Simulation summary

* HfMoNi2Ge4 [P4mm]: r2SCAN+rVV10 (remark: doubtful: the cells may be in different spin or electronic states, so their differences needn't come from the stated change) density of states within about 0.2 eV of the Fermi level 0.467 states/eV per atom
* Ge9Sn5 [R3m]: PBEsol (remark: without LO-TO splitting) highest zone-center phonon 260 cm⁻¹
* RaMgPH [P3m1], -0.5% (0001) biaxial strain: PET-MAD-S 1.6+D3(BJ) (machine-learned potential) lowest optical phonon at the zone centre (negative if imaginary) 108.2 cm⁻¹
* CGe9Si2 [P3m1]: PBEsol elastic constant C33 194.0 GPa, elastic constant C44 43.29 GPa, Poisson's ratio (Hill average) 0.236, Vickers hardness (empirical estimate) 7.636 GPa, longitudinal speed of sound in a polycrystal 5.476 km/s, transverse speed of sound in a polycrystal 3.217 km/s